First-principles data

r2SCAN+rVV10 on r2SCAN geometries run on (2×1) O overlayer of 0.5 ML coverage on Mo(110), O in threefold hollows, one impact of a neutral 25 eV Ar atom, incident along the normal, on a line that passes 0.97 Å from Mo 0.1 Å below the top and 1.70 Å from Mo at the top, slab at 0 K, at the moment of the greatest force on the projectile (remark: not checked against measurements; one trajectory, not a mean) finished: potential energy (relative to the slab at rest and the projectile far away) = 14.88 eV
DD-r2SCAN run on carbon in Fd-3m, No. 227, Sn–vacancy pair (Sn_C–v_C), energetically preferred configuration in each charge state finished: relaxation volume (charge -2, Fermi level at the valence band top) = 11.4 Å³, relaxation volume (charge -2, Fermi level at the conduction band bottom) = 9.7 Å³, slope of the formation energy with tensile biaxial strain in the (001) plane (charge -2, Fermi level at the valence band top) = -596 meV/%, slope of the formation energy with tensile strain under uniaxial stress along [110] (charge -2, Fermi level at the valence band top, minimum over orientations) = -455 meV/%, slope of the formation energy with tensile strain under uniaxial stress along [110] (charge -2, Fermi level at the valence band top, maximum over orientations) = -135 meV/%
r2SCAN+rVV10 run on β-Si3N4(0001) carrying OH at 6.0 per nm² and NH at 6.0 per nm², with 2.0 OH per nm² converted to Br, simulation cell with a 1.50 nm² cross-section parallel to the surface (remark: the starting surface has a lower form) finished: mean Bader charge before the modification (surface Si bonded to 1 Br of the added atoms) = 3.25 e, mean Bader charge after the modification (surface Si bonded to 1 Br of the added atoms) = 3.12 e, mean length of the intact back bonds to N before the modification (surface Si bonded to 1 Br of the added atoms) = 1.724 Å, mean length of the intact back bonds to N after the modification (surface Si bonded to 1 Br of the added atoms) = 1.717 Å
G0W0@ωB97X-D3(BJ)//ωB97X-D3(BJ) run on gaseous AlCl2(OtBu), name: (tert-butoxo)dichloroaluminium (remark: not checked against measurements) finished: binding energy of occupied level 2 (counted from the highest, with levels of like energy grouped) = 12.0 eV, binding energy of occupied level 3 (counted from the highest, with levels of like energy grouped) = 12.2 eV, binding energy of occupied level 4 (counted from the highest, with levels of like energy grouped) = 12.5 eV, binding energy of occupied level 5 (counted from the highest, with levels of like energy grouped) = 12.6 eV, binding energy of occupied level 6 (counted from the highest, with levels of like energy grouped) = 12.9 eV, binding energy of occupied level 7 (counted from the highest, with levels of like energy grouped) = 13.5 eV
r2SCAN run on ScAl in Pm-3m, No. 221, vacancy-mediated migration of Y, from substitutional Y on the Al sublattice plus an Al vacancy, the most stable pair having Y on an Sc site finished: Bader charge of Y (at the transition state) = 1.13 e, magnetic moment of Y (at the transition state) = 0.13 μB, relaxation volume (at the transition state) = 29.7 Å³, shortest Y-Al distance (at the transition state) = 2.77 Å, shortest Y-Sc distance (at the transition state) = 3.05 Å
r2SCAN+rVV10 run on aniline adsorbed on fluorinated bixbyite In2O3(111), with 10.1 F per nm², non-dissociative adsorption, θ = 0.56 nm⁻² (remark: not checked against measurements; one of several forms of this termination; a bond of the surface opens) finished: adsorption energy (negative if bound) = -1.76 eV
r2SCAN+rVV10 run on wurtzite ZnO with Li on 16.7% of the cation sites and Sc on 16.7% of the cation sites, stress-free, one quasi-random Zn32Li8Sc8O48 cell, uniform polarization reversal through the layered hexagonal structure finished: mean travel of the anions relative to the cations = 0.954 Å, effective charge of an anion over its travel = -1.99 e
PBEsol + Kubo-Greenwood run on non-crystalline Ti24W36N40, quenched from the melt, no thermal motion (remark: the same calculation in r2SCAN missed its lab check on glasses; its elements have begun to separate, so it may depend on the cell's size; a learned potential made the glass) finished: residual resistivity = 225 μΩ cm